In on Hf's site in monoclinic HfO2 [P21/c] (charge +1, spin 1, about C1 symmetry, nucleus: O with 2 Hf at 2.14 to 2.29 Å and 1 In at 2.21 Å, with the most spin) was studied in HSE06 hybrid DFT (remark: a lower, rearranged state exists), where its PAW-sphere p spin population of the atom equals 0.672 electrons.

A Hf atom (bonded to 4 Cl, and to O of the surface) of intact adsorbed HfCl4 on dried amorphous SiO2 surface with strained, exposed Si and a free OH density of 1.4 nm⁻² (coverage 0.69 per nm²) was studied in r2SCAN ΔSCF on r2SCAN+rVV10 geometries (remark: its lab check passed, but had no case like this; one small patch, and a learned potential made the glass; the surface is metastable, as it has a lower form; its calibration, in a metal, may not carry over; at best metastable, as a reacted form is lower; less sure for a transition metal in a compound), where its Hf 4f7/2 core-level binding energy (CLBE, from the surface's pre-adsorption vacuum level, aligned to one measured peak) equals 23.46 eV.

Reacted MgCp2 (split into C5H5Mg (on O and Zn) and C5H5 (on In)) on clean amorphous InGaZnO4 surface (coverage 0.86 per nm²) was studied in r2SCAN on r2SCAN+rVV10 geometries (remark: one small patch, and a learned potential made the glass; other products may be lower), where its ΔE_vac (adsorbate-covered minus adsorbate-free surface) equals -0.42 eV.

Within r2SCAN meta-GGA, Cl interstitial in amorphous Ga-Zn-O (Ga:Zn = 5:1) (charge -1, as a chloride ion, with Cl bonded to Ga at 2.30 Å, Zn at 2.33 Å, Zn at 2.81 Å) (remark: a learned potential made the glass) is found to have a highest harmonic vibrational frequency of the defect atoms (host fixed) of 276 cm⁻¹ and an atoms-in-molecules (AIM) charge on that chlorine atom of -0.62 e.

Within RPBE//rev-vdW-DF2, the reaction SiC* → C* + Si* on Rh(211) (remark: not checked against measurements) is found to have a reaction energy with each species adsorbed separately of -0.94 eV.

An O atom (bonded to 2 In and 1 Ga; 3.84 Å from the defect) at interstitial H (charge -1; as a hydroxyl; nearest metals Ga at 2.7 Å, Zn at 2.7 Å, In at 2.9 Å, In at 2.9 Å and In at 3.1 Å) in amorphous In-Ga-Zn oxide (In:Ga:Zn = 2:2:1) was studied in LAK on r2SCAN geometries (remark: such values missed their lab check; a learned potential made the glass; metals trap two of the electrons, and in HSE06 such forms are almost never as stable as charge +1), where its electric quadrupole coupling constant C_Q of the O-17 nucleus equals 4.69 MHz.

the gas-phase dissociation Se(SiH3)Cl → Se(SiH3) + Cl was studied in r2SCAN-D4//ωB97X-D3(BJ) (remark: not checked against measurements), where its BDE(0 K) equals 2.54 eV.

Within optB88-vdW//rev-vdW-DF2, the decomposition of surface-bound (CH3)3CNH2 to surface-bound (CH3)3CNH and hydrogen adatom on Mo(111) (remark: the same calculation in rev-vdW-DF2 missed its lab check) is found to have an energy barrier for the surface reaction from the adsorbed initial state of 0.78 eV and a transition-state energy referenced to the vapor-phase reactant of -0.67 eV.

an isolated pair of neutral Mn and La atoms (lowest electronic state found, classical scattering by the repulsive part of the potential, by centre-of-mass energy) was studied in scalar-relativistic ωB97M-V (remark: not checked against measurements), where its MTCS at 100 eV equals 4.05 Å², its MTCS at 300 eV equals 2.65 Å², its MTCS at 1000 eV equals 1.49 Å² and its MTCS at 3000 eV equals 0.793 Å².

gaseous Nb(CH3)2Cl3 was studied in ωB97X-D3(BJ), where its dipole moment equals 1.33 D.

H loss from CH3CHCH2* to give CH3CHCH* and H* on the Si-terminated (10-11) facet of hexagonal-phase MoSi2 was studied in harmonic transition-state theory on optB88-vdW//rev-vdW-DF2 (remark: the same calculation in rev-vdW-DF2 missed its lab check on barriers), where its log10 of the forward rate constant in s⁻¹ at 200 °C equals 5.7, its log10 of the forward rate constant in s⁻¹ at 300 °C equals 6.9, its log10 of the forward rate constant in s⁻¹ at 400 °C equals 7.8, its lg(k_rev/s⁻¹) at 300 °C, site-normalised, unit coverages equals 6.7 and its log10 of the reactive sticking coefficient at 300 °C equals -0.1.

An In atom (neighbours O at 2.02, 2.07, 2.10, 2.29 and 2.37 Å; nearest metal Zn at 2.78 Å; 2.72 Å from the defect) at an O vacancy holding one H (charge 0; as H on metal; the missing O was bonded to 3 In; nearest metals In at 2.0 Å, In at 2.0 Å, In at 2.7 Å, In at 3.4 Å and In at 3.5 Å) in amorphous oxide of In and Zn in the atomic ratio 2:1 was studied in LAK on r2SCAN geometries (remark: a learned potential made the glass; it may ionize in a larger cell; this form is never the stable one in HSE06), where its atomic s spin population ρs in the PAW sphere equals -0.003 electrons, its atomic p spin population (PAW sphere) equals 0.000 electrons and its d-projected spin population within the atomic PAW sphere equals 0.005 electrons.

Within r2SCAN+rVV10, tellurium-doped tetragonal-phase ZrO2 (P42/nmc), doping level 3.12% of cation sites (stress-free, one quasi-random Zr31TeO64 cell) is found to have a mass per unit volume of 6.110 g cm⁻³ and an effective IR-active phonon frequency of 207 cm⁻¹.

the gas-phase dissociative ionization e⁻ + InH2(iPr) → InH2⁺ + iPr + 2 e⁻ was studied in ωB97M-V//ωB97X-D3(BJ) (remark: not checked against measurements), where its thermodynamic threshold (T = 0 K) equals 8.96 eV.

the gas-phase reaction Ti(NMe2)3(OH) → Ti(NMe2)2(OH) + NMe2 was studied in a collision-limit estimate on r2SCAN-D4//PBE0-D3(BJ) (remark: not checked against measurements), where its log10 of the upper limit to the high-pressure-limit rate constant (s⁻¹) at 200 °C equals -15.0, its log10 of the upper limit to the high-pressure-limit rate constant (s⁻¹) at 300 °C equals -8.9 and its log10 of the upper limit to the high-pressure-limit rate constant (s⁻¹) at 400 °C equals -4.6.

polar orthorhombic (Pca21) Hf0.5Zr0.5O2 with Ge on 6.25% of the cation sites ((111) film at 0% biaxial strain, one quasi-random Hf15Zr15Ge2O64 cell) was studied in r2SCAN+rVV10 (remark: not checked against measurements), where its a-axis lattice parameter equals 5.285 angstrom, its cell parameter b equals 5.010 angstrom and its c lattice parameter equals 5.044 angstrom.